## bare InP(110), N atom (in C2H6N; bonded to 2 C, and to In of the surface) of the adsorbed product of the step Ti(NMe2)4 → Ti(NMe2)3* + NMe2*, coverage 0.68 per nm²
r2SCAN on r2SCAN+rVV10 geometries results
remark: the product may have lower forms
Bader atomic charge q(N) in the electronic ground state: -1.24 e
Bader charge on N in the core-hole state, including the charge of the hole: -1.19 e
adsorbate Bader electron gain in the core-hole state (overstates charge transfer): 0.32